HSE06 run on oxygen vacancy near the a-La2O3/a-SiO2 interface, site in the amorphous La2O3 film, 4.0 Å off interface 2, CN = 4 (La) (remark: one site in one model; the glass itself may hold the carrier; not converged with the cell's size; this method missed its lab check) finished: thermodynamic transition level ε(-1/-2) relative to the valence band maximum of amorphous La2O3 = 4.48 eV, E_CBM(a-La2O3) − ε(-1/-2) = 0.24 eV, thermodynamic transition level ε(-1/-2) relative to the valence band maximum of amorphous SiO2 = 6.58 eV, E_CBM(a-SiO2) − ε(-1/-2) = 0.90 eV